TaNb2P3 in P-6m2
functional: r²SCAN
remark: doubtful
density of states N(E) averaged over approximately EF ± 0.2 eV: 0.179 states/eV per atom

LaLuO3 in P3m1
functional: r²SCAN
mean atomic volume: 14.6 Å3/atom